Relaxed structures from a DFT study of Ni on Mo's site in free-standing monolayer 2H-MoSe2

They can include metastable forms and reference structures, such as a clean host or a free molecule. Learned potentials proposed many of the starting structures, and made any amorphous part.

A slab (Mo35NiSe72), relaxed in rev-vdW-DF2:
108
Lattice="19.8217 0 0 -9.9108 17.1661 0 0 0 19" pbc="T T F"
Se 8.083 16.111 7.652
Se 16.529 1.948 7.839
Se 6.562 13.296 7.808
Se 9.952 13.34 7.839
Se 4.885 16.201 7.808
Se 6.592 1.909 7.941
Se 9.897 1.908 7.9
Se 13.198 1.912 7.866
Se -1.629 4.782 7.914
Se 1.655 4.762 7.944
Se 4.949 4.754 7.941
Se 8.251 4.764 7.911
Se 11.559 4.772 7.89
Se 14.87 4.782 7.889
Se -3.301 7.63 7.904
Se 0.001 7.623 7.924
Se 3.299 7.619 7.916
Se 6.601 7.617 7.9
Se 9.912 7.625 7.89
Se 13.217 7.631 7.89
Se -4.953 10.493 7.904
Se -1.658 10.487 7.906
Se 1.638 10.478 7.897
Se 4.938 10.47 7.877
Se 8.255 10.474 7.866
Se 11.576 10.487 7.889
Se -0.018 13.345 7.897
Se 3.27 13.332 7.857
Se -6.584 13.365 7.915
Se -3.308 13.355 7.924
Se -4.959 16.218 7.945
Se -1.663 16.214 7.917
Se 1.625 16.208 7.877
Se 3.284 1.896 8.012
Se 0.002 1.805 8.124
Se -8.346 16.265 8.124
Mo 8.241 14.287 9.412
Mo 6.583 17.16 9.413
Mo 14.859 2.851 9.535
Mo 6.597 11.432 9.532
Mo 9.899 11.443 9.535
Mo 4.942 14.297 9.492
Mo 3.288 17.163 9.532
Mo 9.913 -0.001 9.573
Mo 4.966 2.867 9.637
Mo 8.264 2.862 9.59
Mo 11.563 2.861 9.558
Mo 18.108 2.907 9.604
Mo -3.3 5.724 9.576
Mo 0.007 5.728 9.613
Mo 3.307 5.733 9.611
Mo 6.61 5.726 9.59
Mo 9.913 5.723 9.569
Mo 13.214 5.724 9.562
Mo -1.657 8.585 9.584
Mo 1.652 8.587 9.587
Mo 4.956 8.585 9.572
Mo 8.259 8.583 9.558
Mo 11.564 8.582 9.562
Mo 14.863 8.581 9.572
Mo -6.604 11.446 9.576
Mo -3.304 11.438 9.584
Mo -0.004 11.442 9.575
Mo 3.298 11.442 9.552
Mo 11.572 14.229 9.605
Mo -4.946 14.308 9.613
Mo -1.648 14.303 9.587
Mo 1.647 14.301 9.552
Mo -3.292 17.164 9.611
Mo 1.657 2.936 9.683
Mo -6.539 17.133 9.683
Ni 0.532 0.307 9.854
Se 8.459 16.328 10.904
Se 16.498 1.85 11.195
Se 9.929 1.906 11.246
Se 13.218 1.896 11.216
Se 14.859 4.748 11.227
Se 11.567 4.766 11.235
Se -3.314 7.629 11.25
Se 6.616 7.646 11.246
Se 9.911 7.635 11.235
Se 13.208 7.626 11.24
Se -4.961 10.481 11.25
Se 1.659 10.505 11.245
Se 4.96 10.509 11.228
Se 8.251 10.499 11.216
Se 11.542 10.494 11.228
Se 0.016 13.35 11.245
Se 3.322 13.362 11.207
Se 6.625 13.388 11.155
Se 9.851 13.363 11.195
Se 1.671 16.207 11.228
Se 4.996 16.21 11.155
Se 3.331 1.923 11.332
Se 6.636 1.91 11.285
Se 0 2.023 11.348
Se -1.67 4.793 11.285
Se 1.665 4.843 11.325
Se 4.972 4.792 11.285
Se 8.273 4.776 11.255
Se -0.005 7.651 11.266
Se 3.314 7.657 11.264
Se -1.651 10.491 11.256
Se -6.595 13.323 11.285
Se -3.287 13.336 11.266
Se -8.159 16.155 11.348
Se -4.884 16.187 11.325
Se -1.622 16.207 11.264
